| Crystal | Symmetry | experimental value | Method | Result |
|---|---|---|---|---|
| Ba2CuCoN2 | P21/c | - | r2SCAN meta-GGA | density 5.68 g/cm³; energy above competing phases -8 meV/atom; cohesive energy 4.24 eV/atom |
| S | P2₁/c | S (rhombic α, Fddd): density = 2.07 g/cm³ (293 K) | r²SCAN+D4 | density 2.14 g/cm³ |
| Fe₂Ta₃Si | P2/m | - | r2SCAN meta-GGA | density 13.06 g/cm³; energy above competing phases 28 meV/atom; cohesive energy 6.65 eV/atom; states at Fermi level 0.54 per eV per atom |
| CoYSr₂O₅ | P1̄ | - | r²SCAN+U | density 5.65 g/cm³; energy above competing phases 26 meV/atom |
| Mn2NiCu2Al | C2/m | - | r2SCAN meta-GGA | density 6.86 g/cm³; energy above competing phases 52 meV/atom; cohesive energy 3.98 eV/atom; states at Fermi level 0.55 per eV per atom |
| SnPdGe | P2₁/m | - | r2SCAN meta-GGA | density 8.03 g/cm³; energy above competing phases 98 meV/atom; cohesive energy 3.98 eV/atom; states at Fermi level 0.37 per eV per atom |
| Pd₅Te | C2/m | - | DFT (PBEsol) | density 11.61 g/cm³; energy above competing phases 30 meV/atom; states at Fermi level 0.82 per eV per atom |
| GaMgNOF₆ | Ima2 | - | r2SCAN meta-GGA | density 2.96 g/cm³; energy above competing phases -19 meV/atom; cohesive energy 4.21 eV/atom |
| Ba2CuZrN3 | P4/nmm | - | r2SCAN meta-GGA | density 5.83 g/cm³; energy above competing phases 43 meV/atom; cohesive energy 5.05 eV/atom |
| Sc₃FeO₆ | C2/c | - | r²SCAN+U | density 4.13 g/cm³; energy above competing phases 24 meV/atom |
| NiW₂Ti | P4/mmm | - | r2SCAN meta-GGA | density 13.53 g/cm³; energy above competing phases 62 meV/atom; cohesive energy 6.48 eV/atom; states at Fermi level 0.63 per eV per atom |
| Ir₂Cr | I4/mmm | - | r2SCAN meta-GGA | density 17.53 g/cm³; cohesive energy 6.09 eV/atom; states at Fermi level 0.847 per eV per atom |
| CsCuHfS3 | Pnma | - | r2SCAN meta-GGA | density 5.27 g/cm³; energy above competing phases 9 meV/atom; cohesive energy 4.78 eV/atom |
| SiSe | P1 | - | r²SCAN+rVV10 | density 3.73 g/cm³; energy above competing phases 146 meV/atom; cohesive energy 3.99 eV/atom |
| TiGe₂N₄ | P4₁22 | - | r2SCAN meta-GGA | density 5.77 g/cm³; energy above competing phases 158 meV/atom; cohesive energy 5.03 eV/atom |
| Bi₃InMnSc | P6₃mc | - | r²SCAN+rVV10 | density 8.58 g/cm³; energy above competing phases 110 meV/atom; cohesive energy 3.20 eV/atom; states at Fermi level 0.39 per eV per atom |